Q: What does PBEsol + harmonic transition-state theory on rescaled r²SCAN geometries and vibrations give for interstitial Cl diffusion in TiN in Fm-3m (at rest Cl takes a site of N and pushes that atom out) (remark: not checked against measurements; the small cell strains the interstitial, raising its energy; the small cell strains the saddle, raising its energy; most of the impurity would be trapped at vacancies, so a measured diffusivity would be lower)?
A: The log₁₀[D(100 °C)/(m² s⁻¹)] is -46.0, the log₁₀[D(400 °C)/(m² s⁻¹)] is -28.8, the log₁₀[D(800 °C)/(m² s⁻¹)] is -20.9, the diffusion E_a (local Arrhenius slope, 400 °C) is 2.84 eV and the common logarithm of the diffusion frequency factor D₀ in m²/s at 400 °C is -7.5.

Q: What does LAK + Landauer transport give for the [1-210](20-25) symmetric tilt GB (tilt axis, then GB plane) in hcp Re (remark: the same calculation in r2SCAN missed its lab check; a lower structure may exist)?
A: The specific resistance is 0.997 fΩ m², the mean probability of electron backscattering at the interface is 56.2 % and the areal Landauer conductance is 0.5642 ×10¹⁵ S/m².

Task: estimate the DFT-r2SCAN result for an O atom (bonded to 1 In, 1 Ga and 1 Zn; 1.76 Å from the defect) at interstitial H (charge -1; as a hydroxyl; nearest metals In at 2.5 Å, In at 2.7 Å, Zn at 2.8 Å, Zn at 2.8 Å and In at 2.9 Å) in amorphous oxide with a metal composition of In:Ga:Zn = 2:1:1 (remark: not checked against measurements; a learned potential made the glass; the structure isn't a minimum in HSE06; metals trap two of the electrons, and in HSE06 such forms are almost never as stable as charge +1; includes a lasting rearrangement of the glass; without the cell's charged background, about 0.2 eV higher per unit of positive charge; with the core hole its sign may differ).
Answer: O 1s BE shift (initial state only) vs. mean O BE of the defect-free film 0.07 eV and initial-state oxygen 1s core-electron binding energy minus that of the same atom without the defect 0.51 eV

Q: What does ωB97M-V//ωB97X-D3(BJ) give for gaseous ReBr4⁺ (triplet, cation of: rhenium tetrabromide) (remark: the singlet is spin-contaminated, so the true gap is probably about twice this)?
A: The singlet energy relative to the triplet (without ZPE) is 0.26 eV.

Q: What does HSE06 on r²SCAN geometries give for an In atom (bonded to 6 O at 2.10 to 2.23 Å) in InGaZnO4 (amorphous, quench rate = 3 K/ps) (defect-free, quenched sample 5) (remark: such values missed their lab check, which had only other elements; a learned potential made the glass)?
A: The QCC C_Q for In-115 is -150 MHz.

Q: What does DFT-PBEsol give for the band of the bend of OH bonded to Al (mixed with the Al-O stretch of OH bonded to Al; torsion of OH2 bonded to Al; the lower in wavenumber of 2 such; 7 modes per cell) on AlN(0001), with OH on three in four of the top Al atoms and H2O on the rest (1.0 nm² cell) (remark: not checked against measurements; the slab has an unscreened polarization field)?
A: The absolute IR intensity A per cell (E-field perpendicular to the surface) is 320 km/mol.

Task: estimate the PBEsol ΔSCF on HSE06 geometries result for an O atom (bonded to 3 Al at 1.80 to 2.04 Å and 1 In at 2.15 Å; 4.6 Å from the defect's centre; 1.4 Å into the amorphous Al2O3 from the interface) at an O vacancy (charge +2; 4.5 Å into the amorphous Al2O3 from the interface) in a stack of Al2O3 on cation-terminated In0.5Ga0.5As(001) (remark: atoms' shifts narrowly missed their lab check; one small model of the interface; the alloy is an ordered stand-in).
Answer: O 1s core-level shift with respect to the mean binding energy in the interior of a-Al2O3 without the defect 0.67 eV, initial-state contribution to the O 1s core-level shift relative to the mean line position inside defect-free amorphous Al2O3 1.52 eV and final-state contribution to the O 1s core-level shift relative to the mean line inside defect-free amorphous Al2O3 -0.85 eV

Task: estimate the HSE06 on r²SCAN+rVV10 geometries result for ZrO2:Sc (Pca2₁, 6.25% cation-site substitution, 1.56% of O sites vacant for charge balance) (clamped to the polar phase's (111) plane at +2% biaxial strain, in its own lowest orientation, one quasi-random Zr30Sc2O63 cell) (remark: not checked against measurements).
Answer: calculated bandgap (counting any defect levels) 5.0 eV

Task: estimate the HSE06 on r²SCAN geometries result for an O atom (neighbours Ga at 1.87 Å (which has 3 O), Zn at 2.07 Å (5 O), In at 2.12 Å (6 O), In at 2.31 Å (6 O); 3.12 Å from the defect) at an O vacancy (charge +1; the missing O was bonded to 1 In, 1 Ga and 1 Zn; nearest metals Ga at 1.9 Å, Zn at 2.3 Å, In at 2.6 Å, Zn at 3.0 Å and In at 3.5 Å) in amorphous In-Ga-Zn oxide (In:Ga:Zn = 4:2:3) (remark: a learned potential made the glass; it may ionize in a larger cell; this form is never the stable one in HSE06).
Answer: s-channel spin population in the atom's projector augmented-wave sphere 0.005 electrons and α minus β p-electron population in the atom's PAW sphere 0.046 electrons

Task: estimate the DFT-PBEsol result for rutile TiO2 codoped with 2 Ta_Ti and 2 N_O per 8 f.u. (lowest arrangement found, stress-free, space group P1, the ideal rutile cell's axes a ≤ b) (remark: not checked against measurements; the cell is polar, so this may be a frozen ferroelectric's response; undoped rutile TiO2 comes out much too soft; includes local shifts around the defects).
Answer: point-charge polarization with formal ionic charges 10.7 μC cm⁻²

Task: estimate the rev-vdW-DF2 result for a 3-atom Cu cluster on hydroxylated monoclinic HfO2(-111), with 2.3 terminal OH and 2.3 bridging OH per nm² (lowest form found, unreacted with the surface) (remark: the same calculation in r2SCAN+rVV10 missed its lab check).
Answer: cluster binding energy per atom vs. separated adatoms on the surface (positive = bound) 1.00 eV, detachment energy of one atom to an isolated adatom 0.81 eV, energy per atom relative to the bulk metal 1.54 eV and E_b/n relative to isolated gas-phase atoms (positive = bound) 2.06 eV

Q: What does r²SCAN molecular dynamics give for the recoil ejection of Cl from the surface of Cu(100), with half a layer of Cl in fourfold hollows (c(2×2)) (kick along the outward normal to the Cl atom, which has 4 Cl-Cu bonds to the surface and is outermost, 1.01 nm² cell at 0 K) (remark: this method missed its lab check on differences between elements' cohesive energies; the fragment may still share charge with the slab where its flight was stopped; from the kinematics of one elastic head-on hit from behind, so not a sputtering threshold)?
A: The minimum He ion energy needed to transfer the threshold recoil energy is 9.76 eV, the minimum Ne ion energy needed to transfer the threshold recoil energy is 3.85 eV, the minimum Ar ion energy needed to transfer the threshold recoil energy is 3.57 eV, the minimum Kr ion energy needed to transfer the threshold recoil energy is 4.26 eV, the minimum Xe ion energy needed to transfer the threshold recoil energy is 5.32 eV and the electron energy at which the maximum energy transfer T_max equals the threshold recoil energy is 54.6 keV.

Q: What does DFT-r2SCAN give for In on Si's site with added H near the interface of HfO2/SiO2 on Si0.75Ge0.25(001) strained to Si (3.0 Å into the Si0.75Ge0.25 from interface 1, the upper (001) face of Si0.75Ge0.25 against SiO2) (remark: one site in one model; not checked against measurements)?
A: The H binding energy at fixed charge state q = 0 (free-atom reference, positive = bound) is 2.10 eV, the binding energy of H in the p-type limit (E_F at the Si0.75Ge0.25 VBM, free-atom reference, positive if bound) is 2.10 eV, the E_bind(H) (isolated-atom reference, exothermic positive, E_F at midgap of Si0.75Ge0.25) is 1.89 eV and the binding energy with respect to free atomic hydrogen for a Fermi level at the Si0.75Ge0.25 conduction-band edge (positive means favourable) is 1.61 eV.

Q: What does DFT-PBEsol give for a perovskite superlattice with SrTiO3 and SrZrO3 layered parallel to the (111) plane (1 and 1 cation planes in turn, stress-free) (remark: not checked against measurements)?
A: The energy with respect to 0.5 SrTiO3 + 0.5 SrZrO3 in their perovskite phases is 63.7 meV per formula unit.

Task: estimate the LAK on r²SCAN geometries result for an In atom (neighbours O at 2.06, 2.13, 2.14, 2.19 and 2.20 Å; nearest metal Zn at 2.92 Å; 3.22 Å from the defect) at an O vacancy (charge +1; the missing O was bonded to 1 In and 3 Zn; nearest metals Zn at 1.7 Å, In at 1.8 Å, Zn at 2.2 Å, Zn at 2.7 Å and In at 3.2 Å) in amorphous In-Zn oxide (In:Zn = 1:2) (remark: a learned potential made the glass; it may ionize in a larger cell; this form is never the stable one in HSE06).
Answer: s-channel spin population in the atom's projector augmented-wave sphere 0.005 electrons, α minus β p-electron population in the atom's PAW sphere 0.003 electrons and atomic d spin population ρ_d within the PAW radius 0.000 electrons

Task: estimate the DFT-PBEsol result for Rh_4 on clean RuAl(110) (lowest flat-lying form).
Answer: shortest intracluster Rh–Rh distance 2.58 Å, shortest distance to a surface Al atom 2.41 Å, overall charge state of the cluster from Bader charge analysis -2.08 e, Hirshfeld-partitioned net spin moment on the supported cluster 0.0 Bohr magnetons and E_adh, frozen free-cluster reference (positive = bound) 13.50 eV

Q: What does DFT-r2SCAN give for the Σ31 (7-32)[11-2] symmetric tilt grain boundary in diamond-cubic Si (remark: may depend on the cell's size)?
A: The maximum interstitial hole radius (hole center to nearest nucleus) is 2.72 Å.

Q: What does DFT-r2SCAN give for HfO2:Sr (Pca2₁, 3.12% cation-site substitution, 1.56% of O sites vacant for charge balance) ((001) film at +1% biaxial strain, one quasi-random Hf31SrO63 cell, single domain, axis 1 the long one and 3 along the polarization as counted from fluorite) (remark: not checked against measurements)?
A: The e33 is -1.63 C/m², the e31 is -2.47 C/m², the e32 is -1.73 C/m², the e15 is -0.49 C/m² and the e24 is 0.43 C/m².

Q: What does DFT-HSE06 give for an interstitial Ru atom in 2H-MoSe2 (remark: a lower state may be missing; a charge may not be stable; this method missed its lab check)?
A: The lowest stable defect charge state is -2 e.

Task: estimate the ωB97M-V without VV10//ωB97X-D3(BJ) result for gaseous AlMe(OSiMe3) (name: methyl(trimethylsiloxo)aluminium).
Answer: permanent dipole moment (PDM) 0.23 D

Q: What does r²SCAN+rVV10 give for HCl adsorbed at the bare (0001) face of β-Si3N4 (coverage 0.67 per nm², intact) (remark: the surface is metastable, as it has a lower form; at best metastable, as a reacted form is lower in r2SCAN+rVV10)?
A: The net Bader charge of the adsorbate is 0.02 e and the adsorbate-induced shift of the vacuum level is -0.59 eV.

Task: estimate the rev-vdW-DF2 with HSE06 band edges result for an interstitial W atom in rhombohedral YOF in R-3m (with the pure elements as reservoirs) (remark: a lower state may be missing; not checked against measurements).
Answer: formation energy with the Fermi level at midgap 5.42 eV and equilibrium charge state for a mid-gap Fermi level 2 e

Q: What does DFT-r2SCAN give for Sn on Ti sites of the (011) twin boundary in the C54 polymorph of TiSi2 (3.53 solute atoms per nm², with a the shortest axis and c the longest)?
A: The min. Sn-Si interatomic distance, d_min is 2.82 Å, the min. Sn-Ti interatomic distance, d_min is 3.07 Å, the Bader charge of the Sn solute is 0.35 e and the grain boundary expansion relative to the clean boundary, measured along the boundary normal is 0.22 Å.

Q: What does B2GP-PLYP-D3(BJ)//ωB97X-D3(BJ) give for the FeI(CO)2⁻ + CO⁺ ion-pair channel of gas-phase FeI(CO)3 under electron impact (remark: not checked against measurements; the double hybrid and the other functionals disagree; a ground state's spin is unsure)?
A: The thermochemical threshold E_th(0 K) is 13.55 eV.